First-principles data

Al$_{3}$Ga$_{2}$Sb$_{5}$(100) surface (space group I$\bar{4}$m2), thickness t = 4.3 Å by HSE06 → mean distance to the nearest neighbour 2.610 Å, distance between the film's outermost nuclei 3.325 Å, shortest distance between two atoms 2.605 Å
InS$_{3}$Sb (space group C2/m), two-dimensional (2D) nanosheet, 2L by HSE06+D3 → mean distance to the nearest neighbour 2.519 Å, height between the outermost atoms 16.08 Å, mean spacing of the layers 9.590 Å
AlBaSi$_{2}$Zn(100) surface (space group I$\bar{4}$m2), thickness t = 8.9 Å by r2SCAN → mean distance to the nearest neighbour 2.680 Å, distance between the film's outermost nuclei 7.114 Å, shortest distance between two atoms 2.449 Å
Mg5Ni (space group P4/mmm), (110) surface, 4.4 Å film by r2SCAN → mean distance to the nearest neighbour 2.764 Å, distance between the film's outermost nuclei 2.459 Å, shortest distance between two atoms 2.452 Å
Cl$_{2}$Cs$_{2}$F$_{4}$Pt(100) surface (space group I4/mmm), thickness t = 7.0 Å by HSE06 → mean distance to the nearest neighbour 2.307 Å, distance between the film's outermost nuclei 6.042 Å, shortest distance between two atoms 1.946 Å
F$_{3}$InTl(100) surface (space group I4/mmm), thickness t = 4.3 Å by HSE06 → mean distance to the nearest neighbour 2.178 Å, distance between the film's outermost nuclei 4.613 Å, shortest distance between two atoms 2.025 Å
Cd$_{3}$HgTe$_{4}$(11$\bar{2}$0) surface (space group P3m1), thickness t = 4.6 Å by HSE06 → mean distance to the nearest neighbour 2.752 Å, distance between the film's outermost nuclei 2.773 Å, shortest distance between two atoms 2.738 Å
CoMnNi$_{2}$Pt$_{2}$(110) surface (space group P2/m), thickness t = 13.7 Å by r2SCAN → mean distance to the nearest neighbour 2.531 Å, distance between the film's outermost nuclei 12.75 Å, shortest distance between two atoms 2.476 Å
Pd$_{3}$Rb$_{2}$S$_{4}$(010) surface (space group Fddd), thickness t = 8.0 Å by r2SCAN → mean distance to the nearest neighbour 2.540 Å, distance between the film's outermost nuclei 6.723 Å, shortest distance between two atoms 2.279 Å
MgBe2Se3 (space group Cc), (010) surface, 5.8 Å film by HSE06 → mean distance to the nearest neighbour 2.219 Å, distance between the film's outermost nuclei 3.913 Å, shortest distance between two atoms 2.129 Å
CGe$_{6}$Si(11$\bar{2}$0) surface (space group R3m), thickness t = 3.8 Å by r2SCAN → mean distance to the nearest neighbour 2.186 Å, distance between the film's outermost nuclei 2.867 Å, shortest distance between two atoms 1.805 Å
Cd$_{4}$MgTe$_{5}$(11$\bar{2}$0) surface (space group R3m), thickness t = 4.6 Å by HSE06 → mean distance to the nearest neighbour 2.750 Å, distance between the film's outermost nuclei 2.813 Å, shortest distance between two atoms 2.717 Å
MgScAu2, (110) film, about 9 Å thick, with Cu for the outermost Au by PBEsol → mean distance to the nearest neighbour 2.687 Å, height between the outermost atoms 6.981 Å, distance from a replaced site to the nearest atom of the rest of the film 2.600 Å
Ba$_{3}$Bi$_{2}$Na$_{3}$P(10$\bar{1}$0) surface (space group P$\bar{6}$2m), thickness t = 14.5 Å by HSE06 → mean distance to the nearest neighbour 3.241 Å, distance between the film's outermost nuclei 12.96 Å, shortest distance between two atoms 3.112 Å
AsIn$_{2}$N(110) surface (space group Pmc2$_{1}$), thickness t = 10.1 Å by r2SCAN → mean distance to the nearest neighbour 2.239 Å, distance between the film's outermost nuclei 8.957 Å, shortest distance between two atoms 2.036 Å
In$_{4}$PtSr(110) surface (space group Cmcm), thickness t = 8.8 Å by r2SCAN → mean distance to the nearest neighbour 2.853 Å, distance between the film's outermost nuclei 7.832 Å, shortest distance between two atoms 2.699 Å
CoCr$_{2}$Se$_{4}$(001) surface (space group C2/m), thickness t = 10.9 Å by PBEsol (remark: doubtful: the cells may differ in a second way, such as a distortion that only some of them made, so their differences needn't come from the stated change) → mean distance to the nearest neighbour 2.322 Å, shortest distance between two atoms 2.234 Å
CuTaZn$_{2}$, (110)-oriented film, about 8 Å thick, with cobalt in place of the outermost copper by PBEsol → mean distance to the nearest neighbour 2.536 Å, height between the outermost atoms 5.974 Å, distance from a replaced site to the nearest atom of the rest of the film 2.431 Å
Co$_{2}$FeNi$_{2}$(11$\bar{2}$0) surface (space group R3m), thickness t = 7.4 Å by r2SCAN → mean distance to the nearest neighbour 2.350 Å, distance between the film's outermost nuclei 6.523 Å, shortest distance between two atoms 2.302 Å
NbSnTi$_{2}$(110) surface (space group Ama2), thickness t = 6.4 Å by r2SCAN → mean distance to the nearest neighbour 2.692 Å, distance between the film's outermost nuclei 5.049 Å, shortest distance between two atoms 2.588 Å
MgGa2SiN4 (space group I-42m), (100) surface, 4.5 Å film by r2SCAN → mean distance to the nearest neighbour 1.805 Å, distance between the film's outermost nuclei 4.118 Å, shortest distance between two atoms 1.700 Å
Al$_{2}$CaZn$_{4}$(101) surface (space group I4/mmm), thickness t = 8.2 Å by r2SCAN → mean distance to the nearest neighbour 2.626 Å, distance between the film's outermost nuclei 6.661 Å, shortest distance between two atoms 2.438 Å
Al$_{2}$V$_{5}$(001) surface (space group C2/m), thickness t = 6.6 Å by r2SCAN → mean distance to the nearest neighbour 2.470 Å, distance between the film's outermost nuclei 5.093 Å, shortest distance between two atoms 2.374 Å
BRbS$_{3}$(001) surface (space group P2$_{1}$/c), thickness t = 8.4 Å by HSE06 → mean distance to the nearest neighbour 2.169 Å, distance between the film's outermost nuclei 9.865 Å, shortest distance between two atoms 1.748 Å
Al$_{4}$CoGd$_{2}$Ge$_{2}$(100) surface (space group I4/mmm), thickness t = 6.2 Å by PBEsol → mean distance to the nearest neighbour 2.579 Å, distance between the film's outermost nuclei 4.231 Å, shortest distance between two atoms 2.342 Å
As$_{2}$BaIrRu(100) surface (space group I$\bar{4}$m2), thickness t = 8.2 Å by r2SCAN → mean distance to the nearest neighbour 2.582 Å, distance between the film's outermost nuclei 7.136 Å, shortest distance between two atoms 2.366 Å
KRhTe2 (space group P-3m1), (10-10) surface, 14.1 Å film by r2SCAN → mean distance to the nearest neighbour 2.827 Å, distance between the film's outermost nuclei 12.49 Å, shortest distance between two atoms 2.544 Å
AlMn$_{3}$V$_{2}$(101) surface (space group P4/mmm), thickness t = 8.2 Å by r2SCAN (remark: doubtful) → mean distance to the nearest neighbour 2.554 Å, distance between the film's outermost nuclei 7.717 Å, shortest distance between two atoms 2.491 Å
Pd$_{4}$Pt$_{4}$Zn(110) surface (space group I4/mmm), thickness t = 17.4 Å by r2SCAN → mean distance to the nearest neighbour 2.697 Å, distance between the film's outermost nuclei 15.52 Å, shortest distance between two atoms 2.657 Å
Au$_{2}$InSb(11$\bar{2}$0) surface (space group P$\bar{6}$m2), thickness t = 8.6 Å by r2SCAN → mean distance to the nearest neighbour 2.794 Å, distance between the film's outermost nuclei 6.842 Å, shortest distance between two atoms 2.756 Å
NaLiO2 (space group P63/mmc), (11-20) surface, 4.9 Å film by HSE06 → mean distance to the nearest neighbour 1.775 Å, distance between the film's outermost nuclei 3.360 Å, shortest distance between two atoms 1.486 Å
Mg$_{2}$SrY(110) surface (space group P4/mmm), thickness t = 13.9 Å by r2SCAN → mean distance to the nearest neighbour 3.329 Å, distance between the film's outermost nuclei 11.89 Å, shortest distance between two atoms 3.171 Å